Simulation summary

When a complex of boron incorporated on the silicon sublattice and an oxygen vacancy defect in HfSiO₄ (I4₁/amd) (charge 0, spin 1/2, about Cs symmetry, nucleus: O with 1 Si at 1.63 Å and 2 Hf at 2.10 to 2.26 Å, 2.1 Å from the atom with the most spin) is calculated with r2SCAN on HSE06 geometries, the oxygen-17 quadrupole coupling constant (QCC) is -2.79 MHz and the spin-up minus spin-down electron count in the atom's Voronoi cell is 0.013 electrons.
When a complex of indium incorporated on the hafnium sublattice and zirconium incorporated on the hafnium sublattice in monoclinic HfO₂ (P2₁/c) (charge 0, spin 1/2, about C1 symmetry, nucleus: O with 2 Hf at 2.07 to 2.11 Å, 1 O at 2.33 Å and 1 In at 2.49 Å, with the most spin) is calculated with r2SCAN on HSE06 geometries, the oxygen-17 quadrupole coupling constant (QCC) is -10.4 MHz and the spin-up minus spin-down electron count in the atom's Voronoi cell is 0.567 electrons.